Task: estimate the harmonic transition-state theory on optB88-vdW//rev-vdW-DF2 result for the reaction Ru(C6H6)(tmm)* → Ru(tmm)* + C6H6* on Ru(0001) precovered with 3.1 tmm per nm² (1.59 nm² cell, tmm: trimethylenemethane) (remark: the same calculation in rev-vdW-DF2 missed its lab check on clean surfaces' barriers; no saddle, and the path may rise further; may be too fast, as any rise to the separated fragments isn't counted).
Answer: log10 of the forward rate constant in s⁻¹ at 200 °C -38.7, log10 of the forward rate constant in s⁻¹ at 300 °C -30.0, log10 of the forward rate constant in s⁻¹ at 400 °C -23.9 and log10 of the reactive sticking probability at 300 °C, assuming no blocking by the layer -41.0

Task: estimate the harmonic transition-state theory on optB88-vdW//rev-vdW-DF2 result for AlHF(ads) → AlH(ads) + F(ads) on RuAl(110) with mixed Al/Ru termination (remark: the same calculation in rev-vdW-DF2 missed its lab check on barriers).
Answer: log10 of the forward rate constant in s⁻¹ at 200 °C -1.2, log10 of the forward rate constant in s⁻¹ at 300 °C 1.2, log10 of the forward rate constant in s⁻¹ at 400 °C 2.9 and base-10 logarithm of the per-site reverse rate constant in s⁻¹ at 300 °C and unit coverages 12.8

Q: What does harmonic transition-state theory on optB88-vdW//rev-vdW-DF2 give for H transfer from adsorbed CH3OH to the surface, leaving adsorbed CH3O, on Rh(111) already bearing 1.9 MeCp ligands per square nanometer (A = 1.57 nm²) (remark: the same calculation in rev-vdW-DF2 missed its lab check on clean surfaces' barriers)?
A: The log10 of the forward rate constant in s⁻¹ at 200 °C is 6.2, the log10 of the forward rate constant in s⁻¹ at 300 °C is 7.1, the log10 of the forward rate constant in s⁻¹ at 400 °C is 7.7 and the base-10 logarithm of the per-site reverse rate constant in s⁻¹ at 300 °C and unit coverages is 6.9.

Task: estimate the harmonic transition-state theory on rev-vdW-DF2 result for the reaction cyclo[C(CO)CCHCHCH]* → cyclo[CCCHCHCH]* + CO* on Pt(111) (remark: this method missed its lab check on barriers).
Answer: log10 of the forward rate constant in s⁻¹ at 200 °C 3.8, log10 of the forward rate constant in s⁻¹ at 300 °C 5.6, log10 of the forward rate constant in s⁻¹ at 400 °C 6.8 and base-10 logarithm of the per-site reverse rate constant in s⁻¹ at 300 °C and unit coverages 4.9

Q: What does harmonic transition-state theory on optB88-vdW//rev-vdW-DF2 give for the reaction Zr(MeCp)(CH3)* → Zr(CH3)* + (MeCp)* on Al-terminated D023-ZrAl3(110) (remark: the same calculation in rev-vdW-DF2 missed its lab check on barriers)?
A: The log10 of the forward rate constant in s⁻¹ at 200 °C is -9.4, the log10 of the forward rate constant in s⁻¹ at 300 °C is -5.2, the log10 of the forward rate constant in s⁻¹ at 400 °C is -2.2 and the base-10 logarithm of the per-site reverse rate constant in s⁻¹ at 300 °C and unit coverages is 4.2.

Task: estimate the harmonic transition-state theory on r2SCAN+rVV10//rev-vdW-DF2 result for the conversion of adsorbed Hf(NH3)Br2 to adsorbed Hf(HBr)(NH2)Br on the Hf/N-terminated HfN(100) surface (remark: the same calculation in rev-vdW-DF2 missed its lab check on barriers; only an estimate, as no saddle converged).
Answer: log10 of the forward rate constant in s⁻¹ at 200 °C -3.9, log10 of the forward rate constant in s⁻¹ at 300 °C -1.0, log10 of the forward rate constant in s⁻¹ at 400 °C 1.1 and decadic logarithm of the backward rate coefficient in s⁻¹ at 300 °C 11.9

Task: estimate the harmonic transition-state theory on optB88-vdW//rev-vdW-DF2 result for the reaction H2* → 2 H* on Si-terminated IrSi(011) (axes b < a < c) precovered with 8.9 Cl per nm² (A = 1.57 nm²) (remark: the same calculation in rev-vdW-DF2 missed its lab check on clean surfaces' barriers).
Answer: log10 of the forward rate constant in s⁻¹ at 200 °C 12.1, log10 of the forward rate constant in s⁻¹ at 300 °C 12.2, log10 of the forward rate constant in s⁻¹ at 400 °C 12.3, base-10 logarithm of the per-site reverse rate constant in s⁻¹ at 300 °C and unit coverages 5.0 and log10 of the reactive sticking probability at 300 °C, assuming no blocking by the layer -3.1

Q: What does harmonic transition-state theory on rev-vdW-DF2 give for the reaction Mo(PhEt)2* → Mo(cyclo[C(CHCH3)CHCHCHCHCH])(PhEt)* + H* on Mo(321) precovered with 5.4 CO per nm² (1.67 nm² cell, PhEt: ethylbenzene) (remark: this method missed its lab check on clean surfaces' barriers; an adsorbate's ring lies on the surface, and has nearly left its metal; the barrier may be too low, as DFT didn't follow the whole path; may be too fast, as any rise to the separated fragments isn't counted)?
A: The log10 of the forward rate constant in s⁻¹ at 200 °C is 5.4, the log10 of the forward rate constant in s⁻¹ at 300 °C is 6.6 and the log10 of the forward rate constant in s⁻¹ at 400 °C is 7.4.

Q: What does harmonic transition-state theory on optB88-vdW//rev-vdW-DF2 give for the fragmentation Ta(CH3OH)(CH3O)4(NH2)(a) → Ta(CH3O)4(NH2)(a) + CH3OH(a) on (10-11)-oriented ε-TaN with nitrogen termination (remark: the same calculation in rev-vdW-DF2 missed its lab check on barriers)?
A: The log10 of the forward rate constant in s⁻¹ at 200 °C is 9.2, the log10 of the forward rate constant in s⁻¹ at 300 °C is 9.7 and the log10 of the forward rate constant in s⁻¹ at 400 °C is 10.0.

Q: What does harmonic transition-state theory on optB88-vdW//rev-vdW-DF2 give for the reaction Al(iPr-amd)(C2H5)2* → Al(iPr-amd)(C2H5)* + C2H5* on Al-terminated Ni2Al3(10-11) (iPr-amd: N,N'-diisopropylacetamidinate) (remark: the same calculation in rev-vdW-DF2 missed its lab check on barriers)?
A: The log10 of the forward rate constant in s⁻¹ at 200 °C is 2.5, the log10 of the forward rate constant in s⁻¹ at 300 °C is 4.4, the log10 of the forward rate constant in s⁻¹ at 400 °C is 5.7, the base-10 logarithm of the per-site reverse rate constant in s⁻¹ at 300 °C and unit coverages is -5.0 and the log10 of the reactive sticking coefficient at 300 °C is -1.6.

Q: What does harmonic transition-state theory on rev-vdW-DF2 give for SiFI(ads) → SiF(ads) + I(ads) on CoSi2(110) with mixed Co/Si termination (remark: this method missed its lab check on barriers)?
A: The log10 of the forward rate constant in s⁻¹ at 200 °C is 10.1, the log10 of the forward rate constant in s⁻¹ at 300 °C is 10.5, the log10 of the forward rate constant in s⁻¹ at 400 °C is 10.8 and the base-10 logarithm of the per-site reverse rate constant in s⁻¹ at 300 °C and unit coverages is 5.2.

Task: estimate the harmonic transition-state theory on rev-vdW-DF2 result for HI(ads) → H(ads) + I(ads) over Ir(111) at 2.9 nm⁻² CH2CHCH2 precoverage (A = 1.03 nm²) (remark: this method missed its lab check on clean surfaces' barriers; an adsorbed state may be short-lived; no saddle, as the path falls straight to the products).
Answer: log10 of the forward rate constant in s⁻¹ at 200 °C 13.0, log10 of the forward rate constant in s⁻¹ at 300 °C 13.1 and log10 of the forward rate constant in s⁻¹ at 400 °C 13.1

Q: What does harmonic transition-state theory on r2SCAN+rVV10//rev-vdW-DF2 give for the reaction Al(CH3CH(CH2)CH3)(Cp)* → Al(Cp)* + CH3CH(CH2)CH3* on Al/Cu-terminated θ-CuAl2(101) (remark: the same calculation in rev-vdW-DF2 missed its lab check on barriers)?
A: The log10 of the forward rate constant in s⁻¹ at 200 °C is 4.8, the log10 of the forward rate constant in s⁻¹ at 300 °C is 6.1, the log10 of the forward rate constant in s⁻¹ at 400 °C is 7.1 and the base-10 logarithm of the per-site reverse rate constant in s⁻¹ at 300 °C and unit coverages is 4.1.

Task: estimate the harmonic transition-state theory on optB88-vdW//rev-vdW-DF2 result for the elementary step *SiF2I2 → *SiFI2 + *F on tetragonal-phase MoSi2(110) with mixed Mo/Si termination (remark: the same calculation in rev-vdW-DF2 missed its lab check on barriers; the barrier may be too low, as DFT didn't follow the whole path).
Answer: log10 of the forward rate constant in s⁻¹ at 200 °C 4.2, log10 of the forward rate constant in s⁻¹ at 300 °C 5.7, log10 of the forward rate constant in s⁻¹ at 400 °C 6.7, base-10 logarithm of the per-site reverse rate constant in s⁻¹ at 300 °C and unit coverages 2.5 and log10 of the reactive sticking coefficient at 300 °C 0.0

Q: What does harmonic transition-state theory on rev-vdW-DF2 give for Al(CH3CH(CH2)CH3)F* → AlF* + CH3CH(CH2)CH3* on the Al-terminated NiAl(100) surface (remark: this method missed its lab check on barriers; the saddle has no imaginary mode on a rigid slab; the barrier may be too low, as DFT didn't follow the whole path)?
A: The log10 of the forward rate constant in s⁻¹ at 200 °C is 8.8, the log10 of the forward rate constant in s⁻¹ at 300 °C is 9.4, the log10 of the forward rate constant in s⁻¹ at 400 °C is 9.9 and the base-10 logarithm of the per-site reverse rate constant in s⁻¹ at 300 °C and unit coverages is 5.6.

Q: What does harmonic transition-state theory on r2SCAN+rVV10//rev-vdW-DF2 give for the reaction Ti(cyclo[CCHCHCHCHCH])(C6H6)* → Ti(C6H6)* + cyclo[CCHCHCHCHCH]* on Si/Ti-terminated C54-TiSi2(131) (axes a < b < c) (remark: the same calculation in rev-vdW-DF2 missed its lab check on barriers)?
A: The log10 of the forward rate constant in s⁻¹ at 200 °C is 4.0, the log10 of the forward rate constant in s⁻¹ at 300 °C is 5.5, the log10 of the forward rate constant in s⁻¹ at 400 °C is 6.6 and the base-10 logarithm of the per-site reverse rate constant in s⁻¹ at 300 °C and unit coverages is 3.7.

Q: What does harmonic transition-state theory on r2SCAN+rVV10//rev-vdW-DF2 give for the reaction Ni(tmeda)Cl2* → Ni(CH3N(CH2)CH2CH2N(CH3)CH3)Cl2* + H* on Ni/Si-terminated NiSi(111) precovered with 2.6 N(CH3)2 per nm² (1.54 nm² cell, tmeda: tetramethylethylenediamine) (remark: the same calculation in rev-vdW-DF2 missed its lab check on clean surfaces' barriers; an adsorbed state may be short-lived; the barrier may be too low, as DFT didn't follow the whole path; may be too fast, as any rise to the separated fragments isn't counted; may be bound too weakly, as this method favours another spin)?
A: The log10 of the forward rate constant in s⁻¹ at 200 °C is 4.3, the log10 of the forward rate constant in s⁻¹ at 300 °C is 5.9 and the log10 of the forward rate constant in s⁻¹ at 400 °C is 7.0.

Task: estimate the harmonic transition-state theory on rev-vdW-DF2 result for the elementary step TaF5* → TaF4* + F* on TaSi2(10-12) (Si termination) with CH3 pre-adsorbed at 6.5 per nm² (A = 1.53 nm²) (remark: this method missed its lab check on clean surfaces' barriers; the surface itself rearranges; the layer rearranges into a higher form than its reference, and a lower one may exist; getting through the layer probably has a higher barrier; may be too fast, as any rise to the separated fragments isn't counted).
Answer: log10 of the forward rate constant in s⁻¹ at 200 °C 4.2, log10 of the forward rate constant in s⁻¹ at 300 °C 5.5, log10 of the forward rate constant in s⁻¹ at 400 °C 6.4 and log10 of the reactive sticking probability at 300 °C, assuming no blocking by the layer -7.4

Task: estimate the harmonic transition-state theory on optB88-vdW//rev-vdW-DF2 result for the reaction Ni(tmeda)(CH3)Cl* + H* → Ni(tmeda)Cl* + CH4* on Ni(111) (tmeda: tetramethylethylenediamine) (remark: the same calculation in rev-vdW-DF2 missed its lab check on barriers; only an estimate, as no saddle converged; further bonds break past the saddle).
Answer: log10 k_fwd (s⁻¹ per site, unit coverages) at 200 °C 5.6, log10 k_fwd (s⁻¹ per site, unit coverages) at 300 °C 6.9, log10 k_fwd (s⁻¹ per site, unit coverages) at 400 °C 7.9 and base-10 logarithm of the per-site reverse rate constant in s⁻¹ at 300 °C and unit coverages -4.1

Q: What does harmonic transition-state theory on optB88-vdW//rev-vdW-DF2 give for SiBr3Cl_ad → SiBr3_ad + Cl_ad on the (010) facet of ScSi terminated by both Sc and Si (axis lengths c < a < b) (remark: the same calculation in rev-vdW-DF2 missed its lab check on barriers; the path may rise further; it probably has a faster way to split; only an estimate, as no saddle converged; further bonds break past the saddle)?
A: The log10 of the forward rate constant in s⁻¹ at 200 °C is 12.2, the log10 of the forward rate constant in s⁻¹ at 300 °C is 12.2, the log10 of the forward rate constant in s⁻¹ at 400 °C is 12.2, the base-10 logarithm of the per-site reverse rate constant in s⁻¹ at 300 °C and unit coverages is 0.8 and the log10 of the reactive sticking coefficient at 300 °C is 0.0.